DFT results

We ran HSE06@PBE on the (110) surface of zinc-blende MgSe [F-43m] (6.3 Å film) and found that its ionization energy is 6.6 eV.

When v_{Ni}^{0} (next to 3 Cd, 2 Ni and 6 Ti) in CdNiTi [P-62m] (27-atom cell) is calculated with DFT (LDA), the density of electronic states g(E) within roughly 0.4 eV on either side of the Fermi level is 0.977 states/eV per atom.